Zn2HgK2GeTe6 (001) (C2/c) by r²SCAN → E_vac − E_VBM 4.68 eV
BiAl2InSb2 (Imm2) by r2SCAN+rVV10 → maximum phonon frequency ω_max at the Gamma point (no NAC) 322 cm⁻¹, relative contribution of the strongest band to the total infrared intensity 31 %, integrated intensity of the strongest infrared band 347 km/mol per formula unit, total integrated infrared absorption intensity per unit volume 5.93 km/mol per Å³
WSiC2 (P63mc) by r²SCAN → shear elastic modulus 180 GPa, elastic modulus 448 GPa
Lu3Se4 (R-3m) by r2SCAN+rVV10 → heat of formation -1.94 eV/atom
In3Ag (Pm-3m) by PBEsol → magnetic moment 0.00 μB/atom
VHfF6 (Fm-3m) by PBEsol+U → total (electronic + ionic) dielectric constant 4.7
InNb6Si (P-4) by r²SCAN → heat of formation -0.14 eV/atom
Zn3Au4Mg (Im-3m) by r²SCAN → D_calc 13.08 g/cm3, energy relative to the most stable decomposition products 18 meV per atom, total density of states (TDOS) at EF 0.22 per eV per atom
chalcopyrite NaPN2 (I-42d), temperature: 300 by Boltzmann equation in the hybrid HSE06 → average lattice thermal conductivity at 300 K from the Boltzmann transport equation (HSE06) 16.08 W/mK, smallest eigenvalue of the HSE06 κl tensor at 300 K 14.6 W/mK, κL,max/κL,min at 300 K (HSE06, BTE) 1.15, mean ratio of phonon linewidth to phonon frequency at 300 K from the Boltzmann equation with HSE06 force constants 1.37 %, HSE06 BTE fraction of phonon thermal conductivity arising from intermode tunneling at 300 K 2.45 %
AgO (C2/m) by r²SCAN → heat of formation -0.13 eV/atom [measured: AgO (P21/c): formation enthalpy = -12.15 kJ/mol, or -0.06296 eV/atom (298 K)]
Pb4SbP3 (P-3), temperature: 300 by Boltzmann equation in r2SCAN+rVV10 → directionally averaged lattice thermal conductivity κL at 300 K from the r2SCAN phonon BTE 1.01 W/mK, lowest principal lattice thermal conductivity at 300 K from the phonon Boltzmann equation with r2SCAN force constants 0.48 W/mK, κL,max/κL,min at 300 K (r2SCAN, BTE) 2.65, r2SCAN BTE mode-averaged phonon linewidth normalized by frequency at 300 K 1.74 %, r2SCAN BTE coherent share of κ_lat at 300 K 5.39 %
TiPdSn (P63mc) by r²SCAN → heat of formation -0.61 eV/atom